DFT results

| formula | case | theory | remark | Zr-91 spin-dipolar hyperfine constant A_dip (A∥ = A_iso + 2A_dip) [MHz] |
|---|---|---|---|---|
| baddeleyite (ZrO2) | complex of a C-for-O substitution and a C-for-O substitution, charge +1, spin 1/2, on the O site with 3 Zr at a mean 2.09 Å and the O site with 3 Zr at a mean 2.09 Å, about C1 symmetry, nucleus: Zr with 5 O at 2.09 to 2.20 Å and 2 C at 2.24 to 2.33 Å, 2.33 Å from the atom with the most spin | r²SCAN on HSE06 geometries | hardly checked against measurements for such a metal; the orbital term is left out, and may be large; the isotropic part lacks core polarization; in a test radical the isotropic part was over 25% off the all-electron value | -15.3 |